With LAK ΔSCF on r2SCAN geometries, we obtain for a Zn atom (neighbours O at 1.93, 1.95 and 1.99 Å; H at 1.72 Å; nearest metal Zn at 2.85 Å; 1.72 Å from the defect) at an O vacancy holding one H (charge -1; as H on metal; the missing O was bonded to 2 In and 2 Zn; nearest metals Zn at 2.1 Å, In at 2.2 Å, In at 2.3 Å, Zn at 2.3 Å and Ga at 3.4 Å) in a-InGaZnO4 at a low density of 5.24 g/cm³ (remark: not checked against measurements; a learned potential made the glass; it may ionize in a larger cell; metals trap two of the electrons, and in HSE06 such forms are almost never as stable as charge +1; without the cell's charged background, about 0.2 eV higher per unit of positive charge) a core-level Zn 2p binding-energy shift (relative to its element's mean in the defect-free film) of -0.13 eV.